Formula; Case; Functional; Remark; Transition level (0/2-) below E_c [eV]
O_i in amorphous InGaZnO4; site forming a peroxide O–O dimer in charge state 0, first O bound to In (2.16 Å) and In (2.40 Å), second to Ga (1.86 Å) and In (2.24 Å); HSE06 (relaxed in HSE06); "a learned potential made the glass; not checked against measurements, and a related check on crystals missed; the RPA puts such levels lower in energy; one site in one model"; 1.31